ordered Ca3Si0.5Ge0.5O in #225 was studied in MACE-MPA-0+D3(BJ) (machine-learned potential), where its volume equals 21.0 Å³/atom.
Within PET-OMat-S (machine-learned potential), the (010) surface plane of magnesium mercury zinc sulfide MgHgZnS3 in #44 (6.0 Å film) is found to have a surface energy of 0.40 J/m2.
intermetallic Ti2Al3 (110) in #83 (17.7 Å film) was studied in HSE06, where its work function equals 3.70 eV.
The (010) surface of CaYO2Cl in C2/m (5.9 Å film) was studied in HISS, where its computed band gap equals 5.33 eV.
Within r²SCAN, a substitutional oxygen impurity at the nitrogen site in ordered Hf2In0.5Ga0.5N in #187 (1 in 8) is found to have a density of states within about 0.4 eV of the Fermi level of 0.331 states/eV per atom.
A (100) surface slab of CeCoGeH (about 10 Å thick, with La for the outermost Ce) was studied in HSE06, where its work function equals 3.09 eV.
ordered In0.25Al0.125Ga0.625As0.75Sb0.25 in #156 (far pair) was studied in PBE0, where its computed widest gap near the Fermi level equals 0.883 eV and its computed gap between filled and empty levels equals 0.883 eV.
A substitutional cadmium impurity at the aluminum site (site 6 of 10) in intermetallic AgAl5 in #156 (1 in 40) was studied in SCAN+rVV10, where its density of states within about 0.4 eV of the Fermi level equals 0.353 states/eV per atom.
Within r²SCAN, a neutral Ga-on-P antisite in In2GaPSb2 in P3m1 (24-atom cell) is found to have a mean outward shift of the defect site's first shell of neighbours of -0.009 Å and a largest shift of a host atom of 0.078 Å.
The (010) surface plane of lanthanum tin germanide La5Sn2Ge in #55 (19.0 Å film) was studied in r2SCAN+rVV10, where its density of states within about 0.2 eV of the Fermi level equals 0.984 states/eV per atom.
Within PBEsol+D3, intermetallic AuAg2 (100) in #71 (10.0 Å film) (remark: doubtful) is found to have a density of states within about 0.2 eV of the Fermi level of 0.260 states/eV per atom.
A neutral silicon monovacancy (site 2 of 7) in C8Si7Ti in #8 (32-atom cell) was studied in r2SCAN+D3(BJ) (remark: doubtful: the cell, or its vacuum, may be too small for this result), where its computed widest gap near the Fermi level equals 1.325 eV and its computed gap between filled and empty levels equals 1.325 eV.